Calculated properties

With r²SCAN molecular dynamics, we obtain for one impact of a neutral 5 eV F atom on clean (110) surface of tungsten (0 K slab, normal-incidence trajectory whose line lies 0.87 Å from one W at the top and 0.84 Å from another W 2.1 Å under the top, taken at the projectile's force maximum) (remark: one trajectory, not a mean) a force on the projectile of 38.0 eV/Å, a distance from the projectile to the nearest W atom of 1.46 Å, a depth of the projectile (below the host's highest atom, negative above it) of -1.16 Å and a kinetic energy of the projectile of 2.37 eV.
With r²SCAN molecular dynamics, we obtain for one impact of a neutral 25 eV Ar atom on β-Si<sub>3</sub>N<sub>4</sub>(0001) carrying 6.0 Si–H/nm² and 6.0 NH/nm² (vertical incidence, aimed 0.1 Å from the highest Si, line passing 0.90 Å from an H at z = +1.0 Å and 0.10 Å from an Si at z = −0.1 Å (z up from the top), slab 0 K, at the projectile's peak force) (remark: one trajectory, not a mean) a force on the projectile of 38.9 eV/Å, a distance from the projectile to the nearest Si atom of 1.54 Å, a depth of the projectile (below the host's highest atom, negative above it) of -1.15 Å and a kinetic energy of the projectile of 5.15 eV.
With r²SCAN molecular dynamics, we obtain for one impact of a neutral 50 eV Ar atom on aminated monoclinic HfO2(001), with 3.8 bridging NH2 and 3.8 bridging OH per nm², after adding 3.8 HF per nm² (straight down the normal, aimed 0.12 Å off the F atom sitting 0.3 Å above the top and 1.94 Å off the Hf atom sitting 0.8 Å below the top, slab at 0 K, at the point of strongest force on the projectile) (remark: one trajectory, not a mean) a force on the projectile of 47.4 eV/Å, a distance from the projectile to the nearest F atom of 1.32 Å and a depth of the projectile (below the host's highest atom, negative above it) of -1.32 Å.
With r²SCAN molecular dynamics, we obtain for one impact of a neutral 25 eV Xe atom on (2×1) O overlayer of 0.5 ML coverage on Mo(110), O in threefold hollows (incident normal to the surface, aimed at a point 0.1 Å from the highest Mo atom, on a line 1.77 Å from O 1.1 Å above the top and 1.78 Å from O 1.1 Å above the top, slab at 0 K, at the time of maximum force acting on the projectile) (remark: one trajectory, not a mean) a force on the projectile of 37.5 eV/Å, a distance from the projectile to the nearest Mo atom of 1.93 Å, a depth of the projectile (below the host's highest atom, negative above it) of -1.80 Å and a kinetic energy of the projectile of 8.07 eV.
With r²SCAN molecular dynamics, we obtain for one impact of a neutral 25 eV O atom on bare Cu(111) (incident along the normal, on a line that passes 0.71 Å from Cu at the top and 1.90 Å from Cu at the top, slab at 0 K, at the moment of the greatest force on the projectile) (remark: one trajectory, not a mean) a force on the projectile of 80.1 eV/Å, a distance from the projectile to the nearest Cu atom of 1.15 Å and a depth of the projectile (below the host's highest atom, negative above it) of -0.77 Å.
With r²SCAN molecular dynamics, we obtain for one impact of a neutral 50 eV Ar atom on Si(100)-(2×1):Cl with one Cl per dimer Si atom (incident at 30° from the normal, on a line that passes 1.19 Å from Cl 1.9 Å above the top and 1.03 Å from Si 1.2 Å below the top, slab at 0 K, at the moment of the greatest force on the projectile) (remark: one trajectory, not a mean) a force on the projectile of 32.3 eV/Å, a distance from the projectile to the nearest Cl atom of 1.63 Å, a depth of the projectile (below the host's highest atom, negative above it) of -3.18 Å and a kinetic energy of the projectile of 34.52 eV.
With r²SCAN molecular dynamics, we obtain for one impact of a neutral 15 eV Ar atom on bare Si0.5Ge0.5(100), with buckled dimers (p(2×2)) (incident along the normal, aimed at a point 0.1 Å from the highest atom, which is Ge, on a line that passes 0.09 Å from Ge at the top and 1.84 Å from Ge 1.7 Å below the top, slab at 0 K, at the moment of the greatest force on the projectile) (remark: one trajectory, not a mean) a force on the projectile of 29.5 eV/Å, a distance from the projectile to the nearest Ge atom of 1.64 Å and a kinetic energy of the projectile of 2.56 eV.